At the r2SCAN ΔSCF on r2SCAN+rVV10 geometries level, a surface N atom (bonded to 3 Si; 2.0 Å below the adsorbate-free surface's top heavy atom; one of 2 alike) beside intact adsorbed BCl3 on adsorbate-free β-Si3N4(10-10) (coverage 0.76 per nm²) (remark: its lab check passed, but had no case like this; at best metastable, as a reacted form is lower; a bond of the surface opens) shows a N 1s core-level binding energy (CLBE, from the surface's pre-adsorption vacuum level, aligned to one measured peak) of 403.23 eV, a N 1s core-level shift with respect to the substrate line of -0.28 eV, an initial-state contribution to the substrate-referenced nitrogen 1s binding-energy shift of -0.08 eV and a N 1s final-state shift vs. the substrate line of -0.20 eV.